DFT results

1. orthorhombic Ni2Si [Pnma], randomly distributed Si vacancies, 3.1 per 100 lattice sites, or 9% of the Si sites: GGA-PBEsol root-mean-square displacement of the atoms from their lattice sites 0.07 Å, largest principal strain against the perfect crystal at equal volume (in any cell, uncertain by up to 2 points) 0.5 %
2. WSi2 [I4/mmm], randomly placed interstitial C atoms, 3.2 per 100 lattice sites: GGA-PBEsol (remark: the interstitials may not be on their most stable site) root-mean-square displacement of the atoms from their lattice sites 0.09 Å, largest principal strain against the perfect crystal at equal volume (in any cell, uncertain by up to 2 points) 1.0 %, mean number of Si neighbors of an interstitial 3.1, mean number of W neighbors of an interstitial 2
3. hexagonal Pd2Si [P-62m], randomly distributed Si vacancies, 3.2 per 100 lattice sites, or 10% of the Si sites: GGA-PBEsol (remark: part may come from the host's own distortion; many defects may have changed form on relaxing) root-mean-square displacement of the atoms from their lattice sites 0.23 Å, largest principal strain against the perfect crystal at equal volume (in any cell, uncertain by up to 2 points) 1.8 %
4. orthorhombic TiSi2 [Fddd], randomly distributed C_Si substitutional defects, 11.9 per 100 lattice sites, or 18% of the Si sites: GGA-PBEsol (remark: the lattice partly rebuilt itself on relaxing) root-mean-square displacement of the atoms from their lattice sites 0.49 Å, largest principal strain against the perfect crystal at equal volume (in any cell, uncertain by up to 2 points) 1.5 %
5. tetragonal TiAl [P4/mmm], randomly distributed Ti vacancies, 11.8 per 100 lattice sites, or 24% of the Ti sites: GGA-PBEsol (remark: the lattice partly rebuilt itself on relaxing; a cell changed shape, which a film might not allow; not fully relaxed) root-mean-square displacement of the atoms from their lattice sites 0.40 Å, largest principal strain against the perfect crystal at equal volume (in any cell, uncertain by up to 2 points) 23.9 %
6. cubic NiAl [Pm-3m], random distribution of interstitial nitrogen, 11.8 per 100 lattice sites: GGA-PBEsol root-mean-square displacement of the atoms from their lattice sites 0.28 Å, largest principal strain against the perfect crystal at equal volume (in any cell, uncertain by up to 2 points) 2.2 %, mean number of Al neighbors of an interstitial 3.7, mean number of Ni neighbors of an interstitial 2.1
7. orthorhombic NiSi [Pnma], randomly distributed Pt_Ni substitutional defects, 3.1 per 100 lattice sites, or 6% of the Ni sites: GGA-PBEsol root-mean-square displacement of the atoms from their lattice sites 0.05 Å, largest principal strain against the perfect crystal at equal volume (in any cell, uncertain by up to 2 points) 1.3 %
8. hexagonal NbSi2 [P6222], randomly distributed Nb vacancies, 3.2 per 100 lattice sites, or 10% of the Nb sites: GGA-PBEsol root-mean-square displacement of the atoms from their lattice sites 0.07 Å, largest principal strain against the perfect crystal at equal volume (in any cell, uncertain by up to 2 points) 0.4 %
9. Cu [Fm-3m], randomly placed interstitial N atoms, 5.8 per 100 lattice sites: GGA-PBEsol root-mean-square displacement of the atoms from their lattice sites 0.08 Å, largest principal strain against the perfect crystal at equal volume (in any cell, uncertain by up to 2 points) 0.5 %, mean number of Cu neighbors of an interstitial 6
10. cubic CoAl [Pm-3m], randomly distributed Co vacancies, 6.1 per 100 lattice sites, or 12% of the Co sites: GGA-PBEsol root-mean-square displacement of the atoms from their lattice sites 0.05 Å, largest principal strain against the perfect crystal at equal volume (in any cell, uncertain by up to 2 points) 0.4 %
11. Rh [Fm-3m], randomly placed interstitial O atoms, 2.9 per 100 lattice sites: GGA-PBEsol root-mean-square displacement of the atoms from their lattice sites 0.10 Å, largest principal strain against the perfect crystal at equal volume (in any cell, uncertain by up to 2 points) 0.1 %, mean number of Rh neighbors of an interstitial 4
12. cubic NiSi2 [Fm-3m], randomly distributed Ni_Si substitutional defects, 12.1 per 100 lattice sites, or 18% of the Si sites: GGA-PBEsol root-mean-square displacement of the atoms from their lattice sites 0.16 Å, largest principal strain against the perfect crystal at equal volume (in any cell, uncertain by up to 2 points) 0.7 %
13. orthorhombic YSi [Cmcm], randomly distributed Y vacancies, 6.2 per 100 lattice sites, or 12% of the Y sites: GGA-PBEsol root-mean-square displacement of the atoms from their lattice sites 0.06 Å, largest principal strain against the perfect crystal at equal volume (in any cell, uncertain by up to 2 points) 0.5 %
14. WC [P-6m2], randomly placed Si atoms on W sites, 5.9 per 100 lattice sites, or 12% of the W sites: GGA-PBEsol (remark: some light atoms bonded to each other) root-mean-square displacement of the atoms from their lattice sites 0.09 Å, largest principal strain against the perfect crystal at equal volume (in any cell, uncertain by up to 2 points) 0.5 %
15. hexagonal TaN [P-6m2], randomly distributed O_N substitutional defects, 11.8 per 100 lattice sites, or 24% of the N sites: GGA-PBEsol root-mean-square displacement of the atoms from their lattice sites 0.03 Å, largest principal strain against the perfect crystal at equal volume (in any cell, uncertain by up to 2 points) 1.0 %
16. cubic TiC [Fm-3m], randomly distributed O_C substitutional defects, 2.9 per 100 lattice sites, or 6% of the C sites: GGA-PBEsol root-mean-square displacement of the atoms from their lattice sites 0.02 Å, largest principal strain against the perfect crystal at equal volume (in any cell, uncertain by up to 2 points) 0.1 %
17. cubic ZrN [Fm-3m], randomly distributed Cl_N substitutional defects, 2.9 per 100 lattice sites, or 6% of the N sites: GGA-PBEsol root-mean-square displacement of the atoms from their lattice sites 0.10 Å, largest principal strain against the perfect crystal at equal volume (in any cell, uncertain by up to 2 points) 0.3 %
18. cubic Cr3Si [Pm-3n], randomly distributed Cr_Si substitutional defects, 6.2 per 100 lattice sites, or 25% of the Si sites: GGA-PBEsol root-mean-square displacement of the atoms from their lattice sites 0.01 Å, largest principal strain against the perfect crystal at equal volume (in any cell, uncertain by up to 2 points) 0.0 %
19. cubic ruthenium monoaluminide (RuAl) [Pm3̄m, #221], chlorine atoms randomly occupying ruthenium lattice sites, 2.8 per 100 lattice sites, or 6% of the Ru sites: GGA-PBEsol root-mean-square displacement of the atoms from their lattice sites 0.14 Å, largest principal strain against the perfect crystal at equal volume (in any cell, uncertain by up to 2 points) 0.1 %
20. cubic CoSi2 [Fm-3m], randomly distributed Co vacancies, 12.1 per 100 lattice sites, or 36% of the Co sites: GGA-PBEsol root-mean-square displacement of the atoms from their lattice sites 0.12 Å, largest principal strain against the perfect crystal at equal volume (in any cell, uncertain by up to 2 points) 0.5 %
21. Mo3Si [Pm-3n], randomly placed Mo vacancies, 12.0 per 100 lattice sites, or 16% of the Mo sites: GGA-PBEsol root-mean-square displacement of the atoms from their lattice sites 0.12 Å, largest principal strain against the perfect crystal at equal volume (in any cell, uncertain by up to 2 points) 1.3 %
22. cubic OsSi [Pm-3m], randomly distributed Si vacancies, 6.1 per 100 lattice sites, or 12% of the Si sites: GGA-PBEsol root-mean-square displacement of the atoms from their lattice sites 0.07 Å, largest principal strain against the perfect crystal at equal volume (in any cell, uncertain by up to 2 points) 0.2 %
23. cubic Al [Fm-3m], random distribution of interstitial oxygen, 5.8 per 100 lattice sites: GGA-PBEsol root-mean-square displacement of the atoms from their lattice sites 0.08 Å, largest principal strain against the perfect crystal at equal volume (in any cell, uncertain by up to 2 points) 0.5 %, mean number of Al neighbors of an interstitial 4
24. Al3Lu [Pm-3m], randomly placed Al atoms on Lu sites, 5.8 per 100 lattice sites, or 23% of the Lu sites: GGA-PBEsol root-mean-square displacement of the atoms from their lattice sites 0.06 Å, largest principal strain against the perfect crystal at equal volume (in any cell, uncertain by up to 2 points) 0.1 %